DFT results

Formula  Space group  Case  Theory  Surface energy σ [J/m²]
Y2IrAl8  P4/mmm  (112) surface  r²SCAN  1.45
MnPtAl  P63/mmc  (11-20) surface  r²SCAN  1.77
rhombohedral La$_{2}$NI$_{2}$(11$\bar{2}$6) surface  R$\bar{3}$m  -  r2SCAN+rVV10  0.29
monoclinic Ag$_{2}$HgGeS$_{4}$(010) surface  Pc  -  r2SCAN+rVV10  0.31